Q: What does r²SCAN give for Ni5RhIn3PbSn2 [Pmm2]?
A: The density is 9.26 g/cm³, the energy above competing phases is 56 meV/atom, the cohesive energy is 3.94 eV/atom and the states at Fermi level is 0.55 per eV per atom.